Simulation summary

Task: estimate the r2SCAN+rVV10 result for calcium lead telluride (CaPb<sub>3</sub>Te<sub>4</sub>) in #65.
Answer: BTE-calculated LTC along the a axis at 300 K using r2SCAN 1.47 W/mK, lattice contribution to the thermal conductivity along b at 300 K (Boltzmann transport, r2SCAN meta-GGA) 1.38 W/mK, lattice contribution to the c-axis thermal conductivity at 300 K from Boltzmann transport theory at the r2SCAN level 1.60 W/mK, phonon mean free path at which the normalized cumulative κ<sub>L</sub> reaches 0.5 (BTE with r2SCAN, T = 300 K) 13.5 nm, direction-averaged phonon thermal conductivity of the isotopically pure crystal at 300 K from the Boltzmann transport equation with r2SCAN 1.49 W/mK and four-phonon scattering rate of heat-carrying phonons normalized to their total rate at 300 K (Boltzmann equation, r2SCAN functional) 14.6 %

Q: What does DFT-r2SCAN give for calcium rhodium oxide (CaRh<sub>2</sub>O<sub>4</sub>) in #62?
A: The BTE-calculated LTC along the a axis at 300 K using r2SCAN is 7.41 W/mK, the lattice contribution to the thermal conductivity along b at 300 K (Boltzmann transport, r2SCAN meta-GGA) is 25.12 W/mK, the lattice contribution to the c-axis thermal conductivity at 300 K from Boltzmann transport theory at the r2SCAN level is 10.77 W/mK, the phonon mean free path at which the normalized cumulative κ<sub>L</sub> reaches 0.5 (BTE with r2SCAN, T = 300 K) is 48.0 nm, the direction-averaged phonon thermal conductivity of the isotopically pure crystal at 300 K from the Boltzmann transport equation with r2SCAN is 14.53 W/mK and the four-phonon scattering rate of heat-carrying phonons normalized to their total rate at 300 K (Boltzmann equation, r2SCAN functional) is 18.8 %.